Task: estimate the r2SCAN result for GeCu₂O₄ (Fddd, orthorhombic) (remark: not the ground state).
Answer: lattice parameter along the a axis 7.892 Å, unit-cell parameter b 7.897 Å and unit cell dimension c 9.637 Å